hexagonal gallium nitride, substitutional chlorine on the nitrogen site, 12.5% Cl-doped by HISS -> computed largest gap near E_F 1.544 eV, computed electronic gap between occupied and empty levels 1.066 eV; vs measured: undoped GaN (wurtzite, P63mc): band gap 3.4 eV (at Γ)
SrIrZnO5 (C2/c, No. 15) by HSE06 -> density of states within about 0.4 eV of the Fermi energy 0.006 states/eV per atom, largest local spin magnetic moment μ_spin 1.369 Bohr magnetons